* a free-standing (001) film of 6 cation layers cut from polar orthorhombic (Pca21) HfO2, polar axis c, 1×2 cell, with 2 × (OH⁻ added on the positive face and H⁺ added on the negative face), doped with 1 Al for Hf and 1 interstitial H per 52 Å² cell, dopants in the outermost cation layer at the polarization's positive face: r2SCAN+rVV10 (remark: not checked against measurements) Al solution energy with α-Al2O3 and H2O as reactants and monoclinic HfO2 as product -1.016 eV per Al